Computed values

DFT (PBEsol) gives In4CSeS (space group Imma) a mass density of 5.923 g/cc, a mean nearest-neighbour (NN) spacing of 2.478 Å, an a of 7.483 Å, a lattice constant b of 12.34 Å, a unit-cell parameter c of 7.071 Å and a mean first-shell distance ⟨R⟩ for the In site of 2.717 Å.
DFT (PBEsol) predicts that ordered Ca2Sn0.5Ge0.5S3 (space group C2/m) has a lowest zone-center optical phonon frequency (negative if imaginary) of -91.81 cm-1.
DFT (PBEsol) predicts that CeAu2Ga2 (space group I4/mmm) has a spin polarization near EF of 62.07 %.
DFT (PBEsol) gives Y7Ni2TeSe (space group Imm2) (-1% strain applied along the [001] axis) (remark: doubtful: the average over energy may be far from the value at the Fermi level itself, and can even change the other way) an electronic density of states near the Fermi level (within about 0.4 eV) of 0.923 states/eV per atom.
rVV10 predicts that Zr2Br5Cl (space group Amm2) has an E_f of -1.71 eV per atom.
DD-RSH-CAM predicts that Ca2MoSeO8 (space group I-4) (+1.8% shear strain between [110] and [001]) has a calculated band-gap energy of 7.25 eV.
HSE06 hybrid DFT predicts that NiAu5In4 (space group C2/m) has an E_f of -0.17 eV per atom.
DFT (PBEsol) predicts that Zr3Pd2Ni2Bi2P2 (space group Pm) has an average volume per atom of 17.9 Å³ per atom.